Calculations on BaCaO₂₀ (space group I4/mmm) with r2SCAN+D3(BJ) (remark: doubtful: the cell and its end members may not have kept one structure) yield an energy of mixing from BaO10 and CaO10 in the P4/mmm structure of -6.758 meV/atom.